Calculated properties

orthorhombic HfO$_2$ (Pca2$_1$), hafnium–oxygen divacancy (V$_\text{Hf}$–V$_\text{O}$) by DFT (r2SCAN) (remark: the host may rearrange around v_Hf–v_O(+2); a lower state of v_Hf–v_O(+2) may be missing; v_Hf(0) can rearrange into a lower defect; the host may rearrange around v_Hf(0); v_Hf can rearrange into a lower defect) → binding energy (positive if they attract) (v_Hf(0) + v_O(+2) → v_Hf–v_O(+2)) 1.48 eV